Computed values

## NpLi5O6 in C2/m, no. 12
HSE06 results
computed electronic band gap: 2.95 eV

## BiAgRbF5 in C2/c, no. 15
r²SCAN results
formation energy from the elements: -2.28 eV/atom

## Pd8Mg2As in P4/mmm, no. 123
r²SCAN results
volume-specific absorption cross-section σ_abs/V of a small sphere in H₂O (400–700 nm): 17 μm²/μm³
volume-specific absorption cross-section σ_abs/V of a small sphere in H₂O (700–1350 nm): 5.0 μm²/μm³

## HgCd4S5 in R3m
r2SCAN+rVV10 results
effective mass of electrons in the (001) plane: 0.12 mₑ
me*[001]: 0.15 mₑ

## GaPt2Sc in I4/mmm, no. 139
r²SCAN results
ρ × λ (worst axis): 53.4 ×10⁻¹⁶ Ω m²

## Sr4MnP4 in P42/nmc
r2SCAN+rVV10 results
shear modulus: 27.1 GPa
E: 69.1 GPa
Poisson coefficient: 0.28
density: 3.64 g/cm³
bulk modulus (K): 51.2 GPa
universal elastic anisotropy index: 0.29

## Ir4NiY2Si3 in P-4m2, no. 115
r²SCAN results
ρ × λ (worst axis): 112 ×10⁻¹⁶ Ω m²

## Sn13Ru2 in P-1, no. 2
r²SCAN results
average volume per atom: 25.6 Å^3/atom